Calculated properties

methylated amorphous SiO<sub>2</sub> with 2.8 Si-CH<sub>3</sub>/nm² and 1.4 OH/nm² (model of SiOCH), bis(dimethylamino)dimethylsilane adsorbed, 1.45 nm² cell / transition-state theory on optB88-vdW//r2SCAN+rVV10 (remark: not checked against measurements; one patch of a glass that a learned potential made; the slab may have a lower form) / molecular desorption activation energy from the local Arrhenius slope at 250 °C 1.00 eV / log10 of the rate constant for non-dissociative desorption in s⁻¹ at 150 °C 6.3 / log10 of the rate constant for non-dissociative desorption in s⁻¹ at 250 °C 8.6 / log10 of the rate constant for non-dissociative desorption in s⁻¹ at 350 °C 10.1 / log10 of the rate constant for non-dissociative desorption in s⁻¹ at 450 °C 11.2
clean Mo(110) surface, C atom (in C2H5; bonded to 2 H and C, and to 3 Mo of the surface; one of 2 alike) of the adsorbed product of the step ZnEt* → Zn* + Et* (earlier: ZnEt2 dissociates at its bond to Et), coverage 0.89 per nm² / RPBE ΔSCF on r2SCAN+rVV10 geometries (remark: its lab check passed, but had no case like this; the product may have lower forms) / C 1s core-level binding energy (CLBE, Fermi-level reference, aligned to one measured peak) 284.66 eV
amorphous Si3N4 with 4.3 NH2 and 4.3 NH per nm², tris(dimethylamino)silane adsorbed, 1.16 nm² cell, gas at 10 Pa / transition-state theory on rev-vdW-DF2//r2SCAN+rVV10 (remark: not checked against measurements; one patch of a glass that a learned potential made; the reference surface relaxed to a lower form; the slab has a lower form) / lg θ<sub>eq</sub> for molecular adsorption at 250 °C, with no reactions considered -8.2
the gas-phase dissociative ionization e⁻ + SiCl2(SH) → SiCl2 + SH⁺ + 2 e⁻ / B2GP-PLYP-D3(BJ)//ωB97X-D3(BJ) (remark: not checked against measurements) / thermodynamic threshold (T = 0 K) 12.32 eV
tetragonal P42/nmc Hf<sub>0.5</sub>Zr<sub>0.5</sub>O<sub>2</sub> with Ge and Ti substituting 3.12% and 3.12% of the cations, respectively, stress-free, one quasi-random Hf15Zr15GeTiO64 cell / DFT-r2SCAN (remark: not checked against measurements; the cell is held, and may deform if free) / ⟨ε<sub>∞</sub>⟩ 4.90
two-atom system of uncharged Sc and Re in free space, lowest electronic state found, head-on collision, by centre-of-mass energy / scalar-relativistic CCSD(T) (remark: not checked against measurements; lacks spin-orbit coupling, which matters here) / closest-approach distance at 10 eV 1.476 Å / closest-approach distance at 30 eV 1.290 Å / closest-approach distance at 100 eV 1.055 Å
rutile TiO<sub>2</sub> supercell (8 formula units) with 1 Lu and 1 Ta substituting for Ti atoms, lowest arrangement found, stress-free, space group Cm, the ideal rutile cell's axes a ≤ b / r2SCAN+rVV10 (remark: not checked against measurements; undoped rutile TiO2 comes out much too soft; includes local shifts around the defects) / mean Ti polar displacement along the a axis 0.027 Å / avg. Ti polar shift ∥ b 0.027 Å / mean Ti polar displacement along the c axis 0.002 Å
amorphous InGaZnO_x (In/Ga/Zn molar ratio 1/2/1), Ga atom (bonded to 4 O at 1.80 to 1.90 Å), defect-free, quenched sample 4 / r2SCAN with semicore states (remark: such values missed their lab check; a learned potential made the glass; the sign means little, as η is near 1) / ⁷¹Ga quadrupole coupling constant (C_Q) 20.6 MHz